| crystal | symmetry | case | method | net μ_spin per cell [μB] | maximum local spin moment [μB] |
|---|---|---|---|---|---|
| m-LaNbO₄ | - | palladium atom occupying a niobium lattice site, 1 in 4 | HLE17 | 1.006 | 0.233 |
| triclinic CrVP₂O₈F₂ | P1̄ | neutral interstitial chromium, 28-atom cell | AK13 | 12 | 2.996 |